First-principles data

IGZO [P2/m], hafnium dopant on an indium site neighboring an interstitial fluorine atom, q = 0 defect on the In lattice site with d(In–O) = 2.17–2.23 Å (×6), Ga/Zn row-ordered model | r2SCAN (remark: such values missed their lab check) | O 1s core-electron binding energy shift ΔCEBE referenced to defect-free bulk (initial-state model, mean of 2 atoms at a distance of 3.4 Å from the defect centre) -0.14 eV | O 1s core-electron binding energy shift ΔCEBE referenced to defect-free bulk (initial-state model, mean of 2 atoms at a distance of 4.4 Å from the defect centre) 0.36 eV | O 1s binding energy shift relative to defect-free bulk in the initial-state approximation (single atom 4.9 Å from the defect centre) 0.42 eV
monoclinic gallia, silicon dopant on a gallium site, defect charge +1, Ga site with CN = 4, host d(Ga–O) = 1.84–1.87 Å | r2SCAN (remark: such values missed their lab check) | O 1s binding energy shift relative to defect-free bulk in the initial-state approximation (single atom 1.6 Å from the defect centre) 0.71 eV | initial-state O 1s core-level binding-energy shift relative to the perfect crystal (single atom 1.7 Å from the defect center, lower value of the 2 inequivalent sites at that distance) 0.40 eV | initial-state O 1s core-level binding energy shift relative to the pristine crystal, averaged over 2 atoms at 1.7 Å from the defect center (higher value of 2 inequivalent site types at that distance) 0.87 eV | initial-state ΔEB(O 1s) w.r.t. perfect crystal (avg. of 2 atoms at r = 3.3 Å from defect center, lower-valued of 2 site types at this r) 0.26 eV | initial-state O 1s core-level binding energy shift relative to the pristine crystal for an atom 3.3 Å from the defect center (higher value of 2 inequivalent site types at that distance) 0.33 eV | O 1s binding energy shift relative to defect-free bulk in the initial-state approximation (single atom 3.4 Å from the defect centre) 0.34 eV
monoclinic HfO2 [P21/c], vacancy of O, charge +2, on the O site with 3 Hf at 2.04 to 2.14 Å | r2SCAN (remark: such values missed their lab check) | initial-state O 1s core-level binding energy shift relative to the pristine crystal for an atom 2.9 Å from the defect center (higher value of 2 inequivalent site types at that distance) 0.50 eV | O 1s binding energy shift relative to defect-free bulk in the initial-state approximation (single atom 3.0 Å from the defect centre) 0.41 eV | O 1s binding energy shift relative to defect-free bulk in the initial-state approximation (single atom 3.3 Å from the defect centre) 0.34 eV | initial-state O 1s core-level binding-energy shift relative to the perfect crystal (single atom 3.6 Å from the defect center, lower value of the 2 inequivalent sites at that distance) 0.36 eV | initial-state O 1s core-level binding energy shift relative to the pristine crystal for an atom 3.6 Å from the defect center (higher value of 2 inequivalent site types at that distance) 0.44 eV | O 1s binding energy shift relative to defect-free bulk in the initial-state approximation (single atom 4.1 Å from the defect centre) 0.72 eV
low quartz (silicon dioxide), arsenic dopant on a silicon site, charge state +1 | r2SCAN (remark: such values missed their lab check) | O 1s core-electron binding energy shift ΔCEBE referenced to defect-free bulk (initial-state model, mean of 4 atoms at a distance of 1.7 Å from the defect centre) 2.54 eV | O 1s core-electron binding energy shift ΔCEBE referenced to defect-free bulk (initial-state model, mean of 4 atoms at a distance of 3.5 Å from the defect centre) 1.01 eV | O 1s core-electron binding energy shift ΔCEBE referenced to defect-free bulk (initial-state model, mean of 2 atoms at a distance of 3.6 Å from the defect centre) 0.74 eV | O 1s binding energy shift relative to defect-free bulk in the initial-state approximation (single atom 3.9 Å from the defect centre) 0.93 eV
HZO [Pc], antimony dopant on a hafnium site, polar orthorhombic, layer-by-layer Hf/Zr ordering on (001), defect charge +1 | r2SCAN (remark: such values missed their lab check) | initial-state O 1s BE shift vs. pristine bulk (3-atom average, 2.0 Å from defect center, 3rd highest value of 3 site types there) 0.62 eV | initial-state O 1s core-level binding energy shift relative to the pristine crystal for an atom 2.0 Å from the defect center (2nd highest value among 3 inequivalent site types at that distance) 0.77 eV | initial-state ΔEB(O 1s), defective minus perfect crystal, for a single atom 2.0 Å from the defect centre (highest signed value of 3 site types there) 0.86 eV | O 1s binding energy shift relative to defect-free bulk in the initial-state approximation (single atom 2.1 Å from the defect centre) 0.54 eV | O 1s binding energy shift relative to defect-free bulk in the initial-state approximation (single atom 2.6 Å from the defect centre) -0.19 eV | O 1s binding energy shift relative to defect-free bulk in the initial-state approximation (single atom 3.3 Å from the defect centre) 0.17 eV
monoclinic ZrO2 [P21/c], vanadium (V, which isn't a vacancy) on Zr's site, charge +1 | r2SCAN (remark: such values missed their lab check) | O 1s binding energy shift relative to defect-free bulk in the initial-state approximation (single atom 1.7 Å from the defect centre) 1.55 eV | O 1s binding energy shift relative to defect-free bulk in the initial-state approximation (single atom 1.8 Å from the defect centre) 1.20 eV | O 1s binding energy shift relative to defect-free bulk in the initial-state approximation (single atom 1.9 Å from the defect centre) 0.64 eV | initial-state O 1s core-level binding-energy shift relative to the perfect crystal (single atom 2.0 Å from the defect center, lower value of the 2 inequivalent sites at that distance) 0.31 eV | initial-state O 1s core-level binding energy shift relative to the pristine crystal for an atom 2.0 Å from the defect center (higher value of 2 inequivalent site types at that distance) 0.63 eV | O 1s binding energy shift relative to defect-free bulk in the initial-state approximation (single atom 2.3 Å from the defect centre) -0.03 eV
alpha-aluminium oxide, carbon dopant on an aluminum site neighboring a nitrogen dopant on an oxygen site, charge state 0 | r2SCAN (remark: such values missed their lab check) | initial-state O 1s core-level binding-energy shift relative to the perfect crystal (single atom 3.2 Å from the defect center, lower value of the 2 inequivalent sites at that distance) 0.11 eV | initial-state O 1s core-level binding energy shift relative to the pristine crystal for an atom 3.2 Å from the defect center (higher value of 2 inequivalent site types at that distance) 0.21 eV | initial-state O 1s core-level binding-energy shift relative to the perfect crystal (single atom 3.3 Å from the defect center, lower value of the 2 inequivalent sites at that distance) -1.23 eV | initial-state O 1s core-level binding energy shift relative to the pristine crystal for an atom 3.3 Å from the defect center (higher value of 2 inequivalent site types at that distance) 0.09 eV